monoclinic W2Pt4Ni3 [#12], +1.2% axial strain in the [100] direction / hybrid DFT (HSE06) / calculated band gap: 0.00 eV
orthorhombic ZnAsP [#24], at the lattice parameters of CdAsP / r2SCAN+rVV10 / calculated band gap: 0.34 eV